Within r2SCAN, Mo at the coincidence interface of Ru(0001) with β-Si3N4(0001) (solute replacing the most open Ru atom, one per 1.58 nm², 25:3 surface-cell coincidence, 30° rotation, strain on Si3N4 2.6% and 2.6%) (remark: not checked against measurements; an idealized interface, with no sites tried inside the Si3N4) is found to have an impurity segregation energy with respect to the substitutional position in bulk Ru (negative = attractive) of -0.22 eV.

An O atom (bonded to 1 H at 0.98 Å, 1 Zn at 2.13 Å and 2 In at 2.20 to 2.32 Å; bonded to the added H; 7.3 Å into the amorphous In3GaZn2O8 from the interface) at an O vacancy with added 2 H (charge +4; 5.7 Å into the amorphous In3GaZn2O8 from the interface) in a stack of amorphous Al2O3/amorphous In3GaZn2O8 heterostructure was studied in HSE06 ΔSCF (remark: atoms' shifts narrowly missed their lab check; one small model of the interface; includes a wider rearrangement of the stack; the passivant doesn't stay bonded at the defect; the defect has rebonded away from its first site), where its XPS binding-energy shift of O 1s from the same atom's defect-free value equals 3.21 eV.